gaseous TaF5(NCMe)⁺ (doublet, rearranged, cation of: (acetonitrile)pentafluorotantalum) was studied in ωB97X-D3(BJ), where its shortest d(Ta–F) equals 1.809 angstrom and its Ta–N distance equals 3.263 angstrom.